transition-state theory on ωB97M-V//r2SCAN+rVV10 gives the reaction O-H* + HfCl4 → O-HfCl3* + HCl at a full inhibitor layer of trimethoxy(propyl)silane (bound by Si(nPr)(OMe)3 + H* → SiC5H13O2* + CH4O; 2.8 per nm²) on a-SiO₂ (4.1 OH/nm²) (surface cell area 1.45 nm², p = 10 Pa) (remark: not checked against measurements; one patch of a glass that a learned potential made; the separated products may be too high; the slab has a lower form; with estimated vibrations) a Arrhenius activation energy of desorption of the gaseous product (250 °C) of 0.48 eV and a log10 of the rate constant of desorption of the gaseous product in s⁻¹ (250 °C) of 11.0.